Calculated properties

Calculations on Sc5O2 (C2/c) with DFT-r2SCAN yield a net magnetization of 0.0 μ_B/atom.
Calculations on Cu2SeBr (I-42d) with DFT-HSE06 yield a calculated E_g of 0.0 eV.
With HSEsol, we obtain for RbO3 (P21/c) a cell volume per atom of 18 Å³/atom.
With DFT-HSE06, we obtain for SrCaFeTaO6 (P21) a calculated E_g of 3.7 eV.
Calculations on YCr(BO3)2 (R-3) with DFT-r2SCAN yield a bulk elastic modulus of 177 GPa.
Calculations on TlSn2Se3 (Immm) with G0W0@r²SCAN yield a band narrowing at E_F from r2SCAN to G0W0 of 0.00 %, an occupied band width W_occ (G0W0 starting from r²SCAN) of 8.02 eV and a quasiparticle renormalization factor Z at E_F from G₀W₀ on top of r²SCAN of 0.73.
With r²SCAN+U, we obtain for the (001) surface of NaNiB3O7 (Cmme) (no spin) a surface energy γ of 1.7 J m⁻².
With G0W0@r²SCAN, we obtain for L12 Cu3Al (Pm-3m) a G0W0 electron lifetime at 2 eV of 17.2 fs, a G₀W₀ IMFP for 2 eV electrons of 15.1 nm, a G₀W₀ IMFP for 5 eV electrons of 3.9 nm, a G0W0 quasiparticle lifetime of holes 2 eV below the Fermi level of 22.4 fs and an inelastic scattering length of holes at 2 eV in the G0W0 approximation of 6.9 nm.
Calculations on Mg16Al12Sn (I-43m) with DFT-r2SCAN yield a formation energy of 0.0 eV per atom.
Calculations on NaAgGa2O4 (Pc) (temperature: 300) with DFT-r2SCAN yield a max. principal κ_L (300 K, BTE, r2SCAN) of 3.33 W/mK, a Tr(κ_L)/3 of the isotopically pure material at 300 K (BTE, r2SCAN functional) of 3.05 W/mK, a 4-phonon to total scattering rate ratio for heat-carrying modes (phonon BTE, r2SCAN, 300 K) of 14.7 %, a mean free path above which phonons carry half of the heat at 300 K (Boltzmann transport, r²SCAN) of 44.5 nm, a κ_lat along the a axis at 300 K from the phonon Boltzmann equation in r2SCAN of 3.21 W/mK and a BTE-calculated b-direction phonon thermal conductivity κ_ph at 300 K in r2SCAN of 2.68 W/mK.
With Meep, on r²SCAN, we obtain for V8N (P4_2/mnm) an image contrast of the mask's dense lines of 91.6 % and a mask ΔBF between two pitches of 13.0 nm.
With DFT-r2SCAN, we obtain for half-Heusler MgAuSn (F-43m) a spectral width of the transparent region above the lowest plasmon frequency of 0.00 eV, an energy width of the hyperbolic regime of 0.00 eV, a CIELAB chroma C*_ab of 41.6, a L* value of 59, an a* (+ red, − green) of 39 and a colour coordinate b* of -15.
Calculations on Zr5Al3 (I4/mcm) with DFT-r2SCAN yield a plasma frequency anisotropy ω_p,mid/ω_p,max along the principal axes of 0.54, a solar absorption efficiency of a flat surface of 43 %, a visible light transmittance of a film 10 nm thick of 23 %, a LSPR quality factor −ε′/ε″ (λ = 250 nm) of 0.0177, a R(250 nm) of 35 % and a reflectance difference between polarizations at 250 nm of 5 points.
With Boltzmann equation in r²SCAN+rVV10, we obtain for ordered Mg0.25Hg0.75Se (I-42m) (temperature: 300) a ⟨Γ/ω⟩ (phonon BTE, r2SCAN, 300 K) of 11.80 %.
Calculations on Li5Ni5Sn2O12 (C2) with r²SCAN+U yield a maximum longitudinal piezoelectric coefficient d_33 of 1.7 pC/N, a highest longitudinal piezoelectric stress constant of 0.36 C/m2, a max. clamped-film piezoelectric constant e31,f of 0.31 C/m2, a hydrostatic piezoelectric coefficient d_h of 1.0 pC/N, a lowest principal piezoelectric d coefficient (E ∥ polar axis) of -0.98 pC/N and a largest shear component of the piezoelectric tensor d_ij of 2.6 pC/N.
Calculations on Y3CrO6 (R-3) with DFT-r2SCAN yield a highest zone-centre vibrational wavenumber excluding the longitudinal-optical (LO) shift of 633 cm-1, a fraction of the total IR intensity in the strongest line of 20 %, a band strength A of the most intense infrared absorption of 1664 km/mol per formula unit and a ΣI_IR/V (all modes) of 62.70 km/mol per Å³.
Experimentally, Sr3Al2O6 (Pa-3) has a formation enthalpy of -3544.7 kJ/mol (298 K). With DFT-r2SCAN, we obtain for Sr3Al2O6 (I4/mmm) a formation energy of -3.2 eV per atom.
With r²SCAN+rVV10, we obtain for Sb4As2Se3 (C2/m) a shear modulus of 22 GPa and a modulus of elasticity in tension of 54 GPa.
With DFT-HSE06, we obtain for CaSc4Si3O13 (P6_3) a calculated E_g of 5.9 eV.
Calculations on Ba3Y4O9 (R3) with DFT-HSE06 yield a cell volume per atom of 17 Å³/atom.
Calculations on Gd2Ni7 (R-3m) with DFT-r2SCAN yield a calculated density of 9.59 g cm⁻³, an energy relative to competing phases of -2 meV atom⁻¹, a cohesive energy E_c of 4.82 eV per atom and a D(E_F) of 0.78 per eV per atom.
Calculations on Cu4Au5 (I4/mmm) with DFT-r2SCAN yield a calculated density of 15.26 g cm⁻³, an energy relative to competing phases of 21 meV atom⁻¹, a cohesive energy E_c of 3.66 eV per atom and a D(E_F) of 0.28 per eV per atom.
Calculations on zinc-blende boron arsenide (gap: HSE06, wavelength: 193, period: 100, width: 30, height: 150) with an index that was given by hand (remark: with an index that was given by hand) yield an extinction ratio of the wire-grid polariser at a wavelength of 193 nm of 27.4 dB, a transmission of the wire grid at 193 nm of 48 %, a film refractive index at 193 nm of 2.78 and an imaginary part of the film's refractive index at 193 nm of 3.96.
With DFT-HSE06, we obtain for Sr6SnO8 (Fm-3m) a lattice contribution to the thermal conductivity at 300 K, maximum over all directions (Boltzmann transport, HSE06) of 5.04 W/mK.